When a Sc3Mo4(100) slab in No. 139 (thickness t = 4.8 Å) is calculated with HISS, the calculated electronic band gap is 0.00 eV.
When Te2As2S in No. 166 is calculated with rVV10, the min. optical phonon freq. at Γ (imag. as negative) is 39.58 cm⁻¹.
When substitutional Mo on the Hf site (3-fold site) in Hf4SeS in No. 187 (1 of 16 replaced) is calculated with PBEsol, the substitutional energy is 2.00 eV.
We ran r²SCAN on Na2AgBi3ZrS8 in C2/m and found that its CBM effective mass is 0.26 mₑ.
When a neutral Bi vacancy defect in Hf3Zr3GaBi2 in No. 189 (27 atoms per supercell) is calculated with HSE06, the average DOS within approximately ±0.4 eV of the Fermi level is 0.466 states/eV per atom.
We ran SOGGA on Ti2CrAg in No. 123 and found that its bulk modulus K is 146 GPa.
When BeCu2SnTe4 in No. 82 is calculated with PBE0, the calculated largest Eg near the Fermi energy is 1.563 eV and the calculated HOMO-LUMO energy gap ΔEHL is 1.563 eV.
When a BaMgSnAs2(100) slab in No. 36 (thickness t = 4.5 Å) is calculated with WC, the calculated lowest direct bandgap is 1.505 eV.
We ran HSE06+D3(BJ) on Ta5CdSe12 in No. 157 (large pair separation) (remark: doubtful: it includes the strain energy of another functional's geometry) and found that its E(pair) − E(isolated defects) is 0.019 eV.
When BaMg2Bi2 in No. 139 is calculated with HISS, the CBM effective mass is 0.23 mₑ.
When a Fe3Al(0001) slab in No. 194 (thickness t = 10.3 Å) is calculated with PBEsol+SOC, the calculated electronic band gap is 0.00 eV. In the lab, bulk Fe3Al (Fm-3m) shows a band gap of 0 eV (metallic, no gap).
We ran PET-OMAD-S (machine-learned potential) on a MgHfAs2(11-20) slab in No. 160 (thickness t = 9.5 Å) and found that its specific surface energy is 1.06 J m⁻².